{"formula": "Ga2Au3Ba", "sg": "P6/mmm, hexagonal", "xc": "OFR2", "N(E) within ~0.4 eV of EF [states/eV per atom]": 0.438}
{"formula": "Ag5Pt7", "sg": "P2/m, monoclinic", "case": "(100) surface, 11.9 Å film", "xc": "DFT-r2SCAN", "surface energy [J/m2]": 1.68}
{"formula": "NiPd3", "sg": "C2/m, monoclinic", "case": "point defect Fe_{Ni}, 1 in 8", "xc": "DFT-PBEsol", "a [Å]": 5.363, "unit cell dimension b [Å]": 5.362, "lattice constant c [Å]": 8.075, "average distance from the impurity site to the 12 nearest atoms [Å]": 2.683, "relative change in mean atomic volume [%]": 0.273}
{"formula": "AlGaZn2Ca", "sg": "I-4m2, tetragonal", "case": "point defect In_{Zn}, 1 in 10", "xc": "HISS", "N(E) within ~0.4 eV of EF [states/eV per atom]": 0.239}
{"formula": "InPtZr", "sg": "F-43m, cubic", "case": "point defect V_{In}^{0}, 24-atom cell, from the pure elements", "xc": "PET-MAD-S 1.6 (machine-learned potential)", "E_f [eV]": 2.79}
{"formula": "Mn3Ba2As2O2", "sg": "I4/mmm, tetragonal", "xc": "DFT-HSE06", "remark": "not the ground state", "N(E) within ~0.2 eV of EF [states/eV per atom]": 0.309, "spin polarization around the Fermi energy [%]": -42.69, "largest local magnetic moment (spin contribution) [μB]": 3.913}
{"formula": "TlO3Cl", "sg": "R3m, rhombohedral", "case": "(11-20) surface, 6.0 Å film", "xc": "HSEsol", "EA [eV]": 1.95}
{"formula": "Fe3W", "sg": "Pm-3m, cubic", "case": "(111) surface, 6.2 Å film", "xc": "DFT-PBEsol", "N(E) within ~0.2 eV of EF [states/eV per atom]": 1.285, "spin polarization around the Fermi energy [%]": -4.29, "largest local magnetic moment (spin contribution) [μB]": 1.540}
{"formula": "MgPSe3", "case": "2D slab", "xc": "HSE03", "ionization potential (IP) [eV]": 6.47}
{"formula": "Ga2SeS", "sg": "Pm", "case": "sheet, 2 layers", "xc": "TASK", "theoretical direct gap Eg,dir [eV]": 2.873}
{"formula": "AlCu4Pt3", "sg": "R3m, rhombohedral", "xc": "r2SCAN+D3(BJ)", "formation energy per atom [eV/atom]": -0.11}
{"formula": "AlAgSSe", "sg": "Cc, monoclinic", "xc": "DFT-r2SCAN", "electron effective mass m* [m_0]": 0.20}
{"formula": "K2NaIrH6", "sg": "Fm-3m", "case": "(110) surface, 11.3 Å film", "xc": "DFT (LDA)", "remark": "doubtful: it includes the strain energy of another functional's geometry", "surface energy [J/m2]": 0.51}
{"formula": "W2NbTa3C3", "sg": "P3m1, trigonal", "case": "point defect V_{W}^{0} (site 1 of 2), 36-atom cell", "xc": "DFT-r2SCAN", "N(E) within ~0.4 eV of EF [states/eV per atom]": 0.333}
{"formula": "AlRu3Nb2", "sg": "P4/mmm, tetragonal", "case": "(110) surface, 8.8 Å film", "xc": "DFT-HSE06", "theoretical band gap Eg [eV]": 0.00}
{"formula": "Cu13Pd3", "sg": "Amm2, orthorhombic", "case": "point defect Pd_{Cu}^{0} (site 5 of 7), 32-atom cell, Pd-rich", "xc": "DFT-r2SCAN", "E_f [eV]": -0.09}
{"formula": "Pt4W", "sg": "I4/m, tetragonal", "xc": "DFT-PBEsol", "lowest optical-branch frequency at the BZ center (negative for an imaginary mode) [1/cm]": 117.0}
{"formula": "TiRb2BrCl5", "sg": "I4mm, tetragonal", "xc": "SOGGA", "formation energy per atom [eV/atom]": -1.80}
{"formula": "ZnCu6Ni", "sg": "P4/mmm, tetragonal", "xc": "DFT-PBEsol", "N(E) within ~0.4 eV of EF [states/eV per atom]": 0.362}
{"formula": "Ge2Sb2SeTe4", "sg": "Cm, monoclinic", "xc": "DFT-HSE06", "remark": "doubtful: it includes the strain energy of another functional's geometry", "formation energy per atom [eV/atom]": -0.07}
{"formula": "Ag4SiSe4", "sg": "Cm, monoclinic", "case": "(010) surface, 8.8 Å film", "xc": "DFT-r2SCAN", "average distance from each atom to its closest neighbor [Å]": 2.434, "film thickness (nucleus to nucleus) [Å]": 8.410, "closest atom–atom distance [Å]": 2.241}
{"formula": "Cu2O", "sg": "Cmcm, orthorhombic", "case": "(100) surface, 11.0 Å film", "lab value": "Cu2O (cuprite, Pn-3m): electron affinity = 3.1 eV (300 K, approximate value)", "xc": "DFT-r2SCAN", "EA [eV]": 4.34}
{"formula": "HgRbCsTe", "sg": "F-43m, cubic", "case": "point defect V_{Hg}^{0}, 32-atom cell", "xc": "DFT-PBEsol", "theoretical largest energy gap near the Fermi level [eV]": 1.847, "theoretical energy gap between occupied and unoccupied states [eV]": 1.847}
{"formula": "TaIr", "sg": "P4/mmm", "case": "Nb substituting for Ta, 6.25% Nb", "xc": "DFT-r2SCAN", "N(E) within ~0.4 eV of EF [states/eV per atom]": 0.709}